Simulation summary

- niobium boride (Nb₂B₃) [Cmcm]: r2SCAN + Boltzmann transport (remark: this method missed its lab check) phonon-limited electrical resistivity along a at 295 K 11.8 micro-ohm cm, b-axis phonon-limited resistivity at 295 K 16.3 micro-ohm cm, electron-phonon resistivity at 295 K along [001] 8.79 micro-ohm cm, direction-averaged phonon-limited resistivity at 295 K 11.6 micro-ohm cm
- polar orthorhombic (Pca21) Hf₀.₅Zr₀.₅O₂ with Sr on 3.12% of the cation sites and compensating vacancies on 1.56% of the O sites, (001) film, ε_xx = ε_yy = 0%, single SQS cell (Zr₁₆Hf₁₅SrO₆₃): r2SCAN+rVV10 ⟨Z*⟩ of Sr 2.65 e, ⟨Z*⟩ of Hf 5.23 e, ⟨Z*⟩ of Zr 5.30 e, ⟨Z*⟩ of O -2.63 e
- amorphous indium zinc oxide with an atomic In:Zn ratio of 1:3, In atom (neighbours O at 2.11, 2.14, 2.16, 2.17 and 2.30 Å; nearest metal Zn at 3.02 Å; 2.6 Å from the defect) at an O vacancy (charge +1; the missing O was bonded to 1 In and 3 Zn; nearest metals Zn at 1.9 Å, Zn at 2.0 Å, Zn at 2.4 Å, In at 2.6 Å and Zn at 3.1 Å): LAK on r2SCAN geometries (remark: a learned potential made the glass; it may ionize in a larger cell; this form is never the stable one in HSE06) atomic s spin population ρ_s in the PAW sphere 0.003 electrons, l = 1 projected spin population in the atom's PAW augmentation sphere 0.000 electrons, n_d↑ − n_d↓ in the atom's PAW sphere 0.002 electrons
- amorphous In-Ga-Zn-O (In:Ga:Zn = 3:1:1), In atom (bonded to 5 O and 1 H; to 6 O without the defect; 2.22 Å from the defect) at an O vacancy holding one H (charge +1; as H on metal; the missing O was bonded to 3 In; nearest metals In at 2.0 Å, In at 2.1 Å, In at 2.2 Å, In at 3.2 Å and Ga at 3.6 Å): HSE06 on r2SCAN geometries (remark: such values missed their lab check, which had only other elements; a learned potential made the glass) nuclear quadrupole interaction constant C_Q(¹¹⁵In) -357 MHz
- HBr on hydroxylated h-La₂O₃(0001) (10.0 OH/nm²), 0.83 intact molecules per nm²: rev-vdW-DF2//r2SCAN+rVV10 (remark: not checked against measurements; one of several forms of this termination; the surface is metastable, as it has a lower form; at best metastable, as a reacted form is lower in r2SCAN+rVV10) E_ads (negative for stable adsorption) -0.27 eV
- restructured surface of fluorine-containing amorphous HfO₂ following uptake of 3.3 HF per nm², reaction HF(g) → HF(surface, split or whole), 1.20 nm² surface cell: r2SCAN+rVV10 (remark: not checked against measurements; a rebuilt layer, which a real surface needn't reach; one patch of a glass that a learned potential made) mean reaction energy between zero coverage and this coverage -1.42 eV, mean reaction energy between 1.7 nm⁻² and this coverage -1.43 eV
- O vacancy in amorphous Ga–Zn–O with a cation ratio Ga:Zn of 2:1, independent structural model 6 with 168 atoms: r²SCAN (remark: a learned potential made the glass; not checked against measurements) mean O-site energy relative to the most stable form identified, over all O sites, +2 charge state, local relaxations only 1.64 eV, standard deviation of the energy over all oxygen sites, charge +2, each only locally relaxed 0.76 eV
- 4H-silicon carbide, As–O defect pair (As_Si–Oᵢ), 4H polytype, +1 charge state, C1 symmetry: RPBE at r2SCAN's lattice O-C bond distance at the defect site 1.387 Å
- tetragonal magnesium fluoride, Cl interstitial defect (Clᵢ): G0W0 from r2SCAN + r2SCAN relaxation energies (remark: a lower state may be missing; the guest may have taken a host atom's site; an unsure finite-size correction; the carriers may be the host's own; a charge may not be stable; the host's gap may be too narrow; not converged with the cell's size; not checked against measurements) E(2+/+) - E_VBM 2.05 eV
- CH₂CO(a) → CHCO(a) + H(a) on the W(110) facet: r2SCAN+rVV10//rev-vdW-DF2 (remark: the same calculation in rev-vdW-DF2 missed its lab check) transition-state energy relative to the adsorbed reactant 0.50 eV, energy of the activated complex relative to the reactant in the gas phase -2.82 eV
- gas-phase ion-pair dissociation e⁻ + MnI(CO) → Mn(CO)⁺ + I⁻ + e⁻: PBE0-D3(BJ)//ωB97X-D3(BJ) (remark: not checked against measurements) thermochemical threshold at 0 K 6.90 eV
- Si(001) surface with a 2×1 surface unit cell and H termination, reaction SnCl4(g) + H* → SnCl3* + HCl(g) (exchange with a surface group; the two bonds swap partners) at a surface Ge atom next to Si, 2.36 nm² surface cell: transition-state theory on ωB97M-V//r2SCAN+rVV10 (remark: not checked against measurements; a lower path may exist) log10 of the number of barrier crossings per second per free site from the gas at 1 Torr, 400 °C -6.5, log10 of the number of barrier crossings per second per free site from the gas at 1 Torr, 600 °C -4.5, log10 of the number of barrier crossings per second per free site from the gas at 1 Torr, 800 °C -3.1, log10 of the number of barrier crossings per second per free site from the gas at 1 Torr, 1000 °C -2.2, lg(k/s⁻¹), adsorbed state → TS, at 400 °C 1.5, lg(k/s⁻¹), adsorbed state → TS, at 600 °C 4.1
- the gas-phase dissociative electron attachment e⁻ + RuO2F2 → RuOF2⁻ + O: PBE0-D3(BJ)//ωB97X-D3(BJ) (remark: not checked against measurements) thermochemical threshold at 0 K 0.92 eV
- Ni(CO)3 adsorbed on Ni/Si-terminated NiSi(111): rev-vdW-DF2 (remark: some starts fell apart, so it may be short-lived) smallest bond length between Ni of the adsorbate and Si of the surface 2.35 Å, shortest Ni_ads–Ni_surf distance 2.52 Å, smallest bond length between C of the adsorbate and Si of the surface 2.01 Å, smallest bond length between C of the adsorbate and Ni of the surface 1.85 Å, longest nickel-carbon bond length in the adsorbate 2.10 Å, longest carbon-oxygen bond length in the adsorbate 1.18 Å
- arsenic triselenide [C2/m], substitutional Br on the Se site (Br_Se), 4i Wyckoff site, 3 As neighbours, mean distance 2.62 Å: HSE06 (remark: this method missed its lab check) E(+/−) - E_VBM 0.85 eV, E_CBM - E(+/−) 0.17 eV
- Si-site vacancy at the Si-terminated surface of the FeB-type TiSi(100) slab, bulk-terminated, minimum-surface-energy termination: PBEsol (remark: the same calculation in r2SCAN missed its lab check on pure metals' adatoms; its lowest form is 2 × Si vacancy plus Si adatom; uses lower magnetic states in which it wasn't relaxed; this ideal face wouldn't be stable in equilibrium) E_m⊥, migration barrier perpendicular to the [010] direction 0.99 eV, relative saddle energy (path ⊥ [010], unreconstructed defect taken as zero) 0.92 eV
- the intermediate in the aqueous cleavage of the Si-N bond of SiH-NH at a corner of the cage Si4(NH)6, whose other corners bear H (a cluster model of silicon nitride) by HF with H3O⁺, 3 further explicit waters, etchant at 1 mol/L, its parts already together, associative path; at this point: adduct: ωB97M-V/SMD//B3LYP-D4 bond order (Wiberg) of the Si–N linkage to the departing fragment 0.32, IAO partial charge of the central Si 1.55 e, charge of the departing N atom in the intrinsic atomic orbital basis -0.97 e, Wiberg bond order (WBO) of the new silicon–fluorine bond 0.50
- the reaction MoO((CH3)3CN)* → Mo((CH3)3CN)* + O* on Mo(321): harmonic transition-state theory on r2SCAN+rVV10//rev-vdW-DF2 (remark: the same calculation in rev-vdW-DF2 missed its lab check on barriers) decadic logarithm of the forward rate coefficient in s⁻¹ at 200 °C 2.8, decadic logarithm of the forward rate coefficient in s⁻¹ at 300 °C 4.6, decadic logarithm of the forward rate coefficient in s⁻¹ at 400 °C 5.9, log10 of the site-normalized backward rate constant in s⁻¹ at unit coverages, 300 °C 5.5
- reaction Al(CH3CH(CH2)CH3)3(g) + Co(Me-amd)2(g) → CoAl(s) + CH3CH(CH3)CH3(g) + 2 CH3C(CH2)CH3(g) + 1/4 CH3CCH(g) + 13/4 CH3CN(g) + 3/4 HCN(g) + 15/4 H2(g), Me-amd: N,N'-dimethylacetamidinate: ωB97M(2) with measured sublimation enthalpies and rev-vdW-DF2's formation energy of the solid (remark: the same calculation in ωB97M-V missed its lab check) heat of reaction at 298 K (ΔH) 2.28 eV
- solute Ti at the Σ9 (111)/(1̄1̄5) asymmetric grain boundary ([11̄0] tilt axis) in fcc copper, solute concentration at the boundary of 1 atom/1.00 nm²: r²SCAN (remark: only its sign was checked against measurements) Δ(2γ_int) per solute atom in the Rice-Wang model, solute in the as-cleaved position (negative = embrittling) 0.57 eV, solute-induced change in work of separation, without solute migration to a more stable surface site 0.09 J/m2
- gaseous MoCpMe(CO)⁻, doublet, anion of: carbonyl(cyclopentadienyl)(methyl)molybdenum: ωB97X-D3(BJ) shortest central atom–ligand distance d(Mo–C) 1.883 Å, longest Mo(center)–C(ligand) distance 2.424 Å, C–Mo–C angle 102 °, smallest angle at Mo between C and a Cp ring centroid 123 °, largest C–Mo–Cp(centroid) angle 134 °
- β-silicon nitride, substitutional Ge on the N site (Ge_N), ground-state structure at each charge state q: DD-r2SCAN (remark: not checked against measurements) relaxation volume (charge state +1, electron reservoir at the VBM) 16.2 Å3, relaxation volume of the defect with charge +1, electron chemical potential at the CBM 18.5 Å3, strain derivative of the defect formation energy, dE_f/dε, for biaxial tension in the (001) plane, q = +1, E_F at the VBM -727 meV/%, rate of change of formation energy with axial tensile strain, stress applied along [100] only, charge +1, electron chemical potential at the valence band maximum -209 meV/%
- α-cristobalite SiO₂ cut along the (101) plane and hydroxylated to 4.9 Q³ Si–OH groups per nm², etch step (*O)3Ti(OH) + HF(g) + H2O(g) → (*O)3TiF + H2O(g) + H2O(g) (HF replacing OH, with H2O as the proton's relay; Ti in place of the reacting Si atom), 1.63 nm² surface cell: HSE06-D3(BJ)//r2SCAN+rVV10 calculated pre-reaction bandgap of the thin slab with surface states 6.40 eV, highest occupied level of the slab relative to the vacuum level before reaction -9.17 eV, vacuum-aligned LUMO level of the starting slab -2.77 eV, calculated post-step slab gap (thin slab, incl. surface states, free of gaseous products) 6.38 eV, slab HOMO energy vs. vacuum after reaction, with any gas-phase product removed -9.16 eV, slab LUMO energy vs. vacuum after reaction, with any gas-phase product removed -2.78 eV
- single O atom adsorbed on suspended single-layer black phosphorus: rev-vdW-DF2 (remark: not checked against measurements) binding energy of the free neutral atom to the sheet (positive if bound) 5.26 eV
- wurtzite AlN with Ca on 16.7% of the cation sites and Sn on 16.7% of the cation sites, stress-free, one quasi-random Al32Ca8Sn8N48 cell, single domain: r2SCAN+rVV10 clamped-ion piezoelectric stress constant e33 -0.47 C m⁻², internal-strain contribution to the piezoelectric constant e33 1.86 C m⁻², clamped-ion elastic stiffness C33 383 GPa
- Mo3Al [Pm-3n], Mo on Al's site paired with one Al vacancy: r²SCAN (remark: this method missed its lab check on diffusion in compounds) effective defect formation energy in the stoichiometric compound at 300 °C 4.43 eV
- Pbca ZrO₂ doped with Nb on 12.5% of cation sites, charge-compensated by vacancies on 3.12% of cation sites, fully relaxed Zr₂₇Nb₄O₆₄ supercell, one special quasi-random structure: r2SCAN+rVV10 V per cation 33.23 Å3
- unimolecular decomposition SiH₃(OAc)⁻ → OAc + SiH₃⁻ in vacuum: ωB97M-V//ωB97X-D3(BJ) (remark: not checked against measurements; the ion is at best metastable) D(0 K) 2.94 eV
- amorphous In-Ga-Zn oxide (In:Ga:Zn = 3:2:1), O atom (bonded to 3 In and 1 Ga at 1.91 to 2.35 Å), defect-free, quenched sample 2: r²SCAN (remark: such values missed their lab check; a learned potential made the glass) C_Q(¹⁷O) 1.62 MHz, electric field gradient asymmetry parameter 0.47
- isolated Si⁰–Se⁰ atom pair, lowest potential curve found, separated-atom asymptote set to zero: scalar-relativistic CCSD(T) (remark: not checked against measurements) V(r = 1.8 Å) -4.126 eV, V(r = 2 Å) -5.371 eV
- molybdenum monocarbide [P6̄m2], neutral Mo vacancy defect (Vac_Mo), chemical-potential range limited by precipitation of the pure elements or by vacancies forming spontaneously, without other compounds as competing phases: RPBE on r2SCAN geometries (remark: not checked against measurements) defect formation energy (Mo-rich) 5.59 eV, defect formation energy (C-rich) 5.22 eV
- isolated Kr⁰–Zr⁰ atom pair, lowest potential curve found, separated-atom asymptote set to zero: scalar-relativistic LDA (remark: not checked against measurements) V(r = 0.7 Å) 701.9 eV, V(r = 0.8 Å) 441.4 eV, V(r = 0.9 Å) 288.4 eV, V(r = 1 Å) 191.5 eV, V(r = 1.1 Å) 129.0 eV, V(r = 1.2 Å) 88.07 eV